4H-SiC (P63mc), substitutional sodium on the silicon site (NaSi), 4H polytype, quasi-cubic (k) Si site, neutral, 3 unpaired electrons / r2SCAN meta-GGA / Na-C bond length (3 nearest C atoms): 2.19 angstrom / harmonic sodium–carbon stretch constant for the 3 closest carbon atoms: 5.4 eV/Å² / Na–C distance (4th nearest C atom): 2.23 angstrom / k_stretch(Na–C) for the 4th nearest C: 4.8 eV/Å²